First-principles data

Compound, Space group, System, Functional, Remark, Result
CuAl2, I4/mcm, "Si migration by the vacancy mechanism, on Al's site, paired with a vacancy of Al", RPBE on r2SCAN geometries, not checked against measurements, solute–vacancy binding energy (positive = attractive) 0.10 eV
polar orthorhombic (Pca21) ZrO2 with Ti on 6.25% of the cation sites, -, "(111) film at 0% biaxial strain, one quasi-random Zr30Ti2O64 cell", r2SCAN+rVV10, -, effective coordination number of titanium 5.7; average first-shell bond length of Ti 2.006 Å; effective coordination number of zirconium 6.7; average first-shell bond length of Zr 2.143 Å; effective coordination number of oxygen 3.4; average first-shell bond length of O 2.131 Å
"AlN (wurtzite), Sc content 16.7% of cation sites", -, "film orientation (0001), -2% biaxial strain, single quasi-random Al40Sc8N48 supercell, lowest unconstrained path located for switching 48 formula units", PBEsol, not checked against measurements, activation barrier for ferroelectric switching 85.4 meV per formula unit
"hydroxylated monoclinic-phase HfO2 (-111), OH site density 2.3 per nm² terminal plus 2.3 per nm² bridging", -, "reaction O-H* + SiMe3(NMe2) → O-SiMe3* + HNMe2 (first ligand exchange), 1.31 nm² surface cell", RPBE//r2SCAN+rVV10, r2SCAN+rVV10 missed its lab check on barriers; other bonds change too; the barrier may be largely the molecule's release from another site, "barrier height referenced to the adsorbed state 0.65 eV; relative energy of the transition state (zero = separated reactants) 1.28 eV; reverse barrier height with respect to the products in their adsorbed state 1.16 eV; energetic span δE, max(E_j − E_i) with state j after state i, desorption included 1.28 eV"
"bare W(110) vs. amorphous Si3N4, NH2 and NH densities 4.3 and 4.3 nm⁻²", -, "initial uptake of MoCl5 after the inhibitor aniline (100 Pa; a full layer wherever it stays), p_precursor = 10 Pa", transition-state theory on rev-vdW-DF2//r2SCAN+rVV10 (no better than guessing on published processes), "this method missed its lab check on sticking probabilities; first steps on ideal surfaces, not a film's selectivity; one patch of a glass that a learned potential made; the limits are for a further step that takes 1 s or no time; the slab has a lower form; this approach missed its lab check on selectivity; uptake on Si3N4 may be too high; uptake on W(110) may be too high", "lower bound on log10(r_uptake on W(110) / r_uptake on Si3N4) at 550 °C 0.4; upper bound on log10 of the uptake-rate ratio, W(110) to Si3N4, at 550 °C 1.4"
gas-phase dissociative ionization e⁻ + MeCpH → C5H5 (SMILES [C]1=CC=CC1) + CH3⁺ + 2 e⁻, -, parent molecule: 1-methylcyclopentadiene, CCSD(T)//ωB97X-D3(BJ), -, reaction threshold energy from thermochemistry at 0 K 14.38 eV
aqueous cleavage of the B-O bond of [B(OH)F2-OSiH3]⁻ (a cluster model of borosilicate glass) by HF, -, "3 extra explicit H2O, [etchant] = 1 M, dissociative mechanism", B3LYP-D4/C-PCM, "this method missed its lab check; rough, as its top isn't a saddle", free-energy increase ΔG at 25 °C between the two states identified by ωB97M-V as setting the barrier 69.6 kJ/mol
Mo self-diffusion along the coincidence interface of Mo(110) with Ru(0001), -, "15:16 coincidence cell, rotation angle 24.7°, Ru strained by 3% and 0.9%", r2SCAN, this method missed its lab check; an idealized interface, molybdenum vacancy formation energy 1.98 eV
alpha-Al2O3, -, Mg_{i}, HSE06, a lower state may be missing; a further charge may be stable; this method missed its lab check, highest stable charge state 2 e; lowest thermodynamically stable charge state 0.00 e
InP, -, "Li_{In}, M_tot = 1 μ_B at q = -1, M_tot = 0 μ_B at q = -2", HISS, this method missed its lab check, (-1/-2) double acceptor level above the valence band 0.53 eV; (-1/-2) double acceptor level below the conduction band 1.20 eV
reaction Mo(HN(CH3)2)(N(CH3)2)2(NH)* → Mo(N(CH3)2)2(NH)* + HN(CH3)2* on Mo/N-terminated β-Mo2N(001), -, -, RPBE//rev-vdW-DF2, this method puts whole depositions too far uphill, "reaction energy E_rxn, non-interacting separate adsorbates -0.25 eV"
Si(111) with one H bonded to every outermost Si atom, -, "etch step (*Si)SiF3 + HF(g) → *SiH + SiF4(g) (HF breaking the last Si-Si back bond; once the site has reacted with 2 HF), 1.15 nm² surface cell", HSE06-D3(BJ)//r2SCAN+rVV10, r2SCAN+rVV10 missed its lab check on barriers, E(TS) − E(adsorbed state) 1.75 eV; apparent activation barrier relative to the separated reactants 1.54 eV; energy barrier of the back reaction from the adsorbed products 3.40 eV
electron-impact fragmentation of BH3(CO) gas into the cation BH2(CO)⁺ and the atomic anion H⁻, -, -, ωB97M-V//ωB97X-D3(BJ), not checked against measurements, reaction threshold energy from thermochemistry at 0 K 11.13 eV
HfN, "Fm-3m, no. 225", "V_Hf–H complex, H coordinated by 1 N, vacancy formation energy included, H referenced to H2 gas and removed Hf to elemental Hf", PBEsol on rescaled r2SCAN geometries, not checked against measurements, solution energy E_sol excluding zero-point energy 2.99 eV; zero-point-corrected dissolution energy (zero-point term from r²SCAN) 3.14 eV
interstitial Pt in amorphous W2N, -, "geometry-optimized from the largest cavities, site average", PBEsol on r2SCAN geometries, not checked against measurements; a learned potential made the glass, solution energy with bulk platinum as the reference state -0.11 eV
gas-phase reaction Zn(C2H5)(dmap) → ZnH(C2H5) + CH3N(CH3)CH2C(CH3)O, -, dmap: 1-dimethylamino-2-propoxide, PBE0-D3(BJ), the same calculation in ωB97M-V missed its lab check on main-group barriers; the saddle lies below the separated products, "activation enthalpy ΔH‡ at 298 K, one step 139.8 kJ/mol; ΔS‡ at 298 K and 1 bar for one step 0 J/(mol K)"